{"formula": "Sr4AlSn8", "sg": "Pmm2", "xc": "r2SCAN", "mean Bader charge (Sr) [e]": 1.37, "mean Bader charge (Al) [e]": 0.73, "mean Bader charge (Sn) [e]": -0.77}
{"formula": "Ti2Ni2RhIrAl2", "sg": "#115", "xc": "r2SCAN", "mean Bader charge (Ti) [e]": 1.49, "mean Bader charge (Ni) [e]": -0.78, "mean Bader charge (Rh) [e]": -2.29, "mean Bader charge (Ir) [e]": -2.80, "mean Bader charge (Al) [e]": 1.83}
{"formula": "rhombohedral Gd2Co7", "xc": "r2SCAN", "mean Bader charge (Gd) [e]": 1.37, "mean Bader charge (Co) [e]": -0.39}
{"formula": "Zr6TaZn5", "sg": "Immm", "xc": "r2SCAN", "mean Bader charge (Zr) [e]": 1.08, "mean Bader charge (Ta) [e]": -1.12, "mean Bader charge (Zn) [e]": -1.07}
{"formula": "Ti4GaC2Se", "sg": "#187", "xc": "r2SCAN", "mean Bader charge (Ti) [e]": 1.56, "mean Bader charge (Ga) [e]": -0.95, "mean Bader charge (C) [e]": -2.07, "mean Bader charge (Se) [e]": -1.16}
{"formula": "VRhIrZn", "sg": "#216", "xc": "r2SCAN", "mean Bader charge (V) [e]": 1.32, "mean Bader charge (Rh) [e]": -0.61, "mean Bader charge (Ir) [e]": -1.15, "mean Bader charge (Zn) [e]": 0.44}
{"formula": "Sr2(CN2)ICl", "sg": "#8", "xc": "r2SCAN", "mean Bader charge (Sr) [e]": 1.62, "mean Bader charge (C) [e]": 1.71, "mean Bader charge (N) [e]": -1.67, "mean Bader charge (I) [e]": -0.78, "mean Bader charge (Cl) [e]": -0.84}
{"formula": "PdPt2Zn", "sg": "#123", "xc": "r2SCAN", "mean Bader charge (Pd) [e]": 0.11, "mean Bader charge (Pt) [e]": -0.40, "mean Bader charge (Zn) [e]": 0.69}
{"formula": "(NH4)2MoO4", "sg": "#12", "xc": "r²SCAN+rVV10", "mean Bader charge (N) [e]": -1.21, "mean Bader charge (H) [e]": 0.51, "mean Bader charge (Mo) [e]": 2.68, "mean Bader charge (O) [e]": -1.08}
{"formula": "BaPF", "sg": "#63", "xc": "r2SCAN", "mean Bader charge (Ba) [e]": 1.56, "mean Bader charge (P) [e]": -0.70, "mean Bader charge (F) [e]": -0.85}
{"formula": "Ti3CrRh2", "sg": "Cmmm", "xc": "r2SCAN", "mean Bader charge (Ti) [e]": 1.29, "mean Bader charge (Cr) [e]": -0.66, "mean Bader charge (Rh) [e]": -1.60}
{"formula": "Tm4Mn4Sn7", "sg": "#139", "xc": "r2SCAN", "mean Bader charge (Tm) [e]": 1.46, "mean Bader charge (Mn) [e]": 0.35, "mean Bader charge (Sn) [e]": -1.03}